Computed values

Within r²SCAN ΔSCF on r²SCAN+rVV10 geometries, a C atom (in C8H23N2Si; bonded to 2 H, N and C; C-N 1.50 Å, C-C 1.51 Å; one of 2 alike) of reacted SiH2(NEt2)2 (turned into C8H23N2Si (with H from the slab, on Ru)) on Ru(0001) with one fcc-bound H atom per top-layer Ru atom (surface coverage 0.63 nm⁻²) (remark: its lab check passed, but had no case like this; other products may be lower) is found to have a binding energy of the C 1s photoemission line (zero at the Fermi level, calibrated using one measured line) of 286.63 eV. A C atom (bonded to 3 H and C; one of 6 alike) of intact adsorbed 2,2,6,6-tetramethyl-3,5-heptanedione (enol) on amorphous Al2O3 with 7.2 OH per nm² (coverage 0.45 per nm²) was studied in HSE06 ΔSCF on r²SCAN+rVV10 geometries (remark: its lab check passed, but had no case like this; one small patch, and a learned potential made the glass; the surface is metastable, as it has a lower form), where its binding energy E_b of the carbon 1s level with respect to the vacuum level of the surface without adsorbates (calibrated to one measured line) equals 290.11 eV.